We ran r²SCAN on monoclinic Mg₃YLu₃Co₂ [Pm, monoclinic] and found that its mean Y–neighbor distance (2 nearest neighbors) is 2.653 angstrom and its mean Lu–neighbor distance (2 nearest neighbors) is 2.708 angstrom.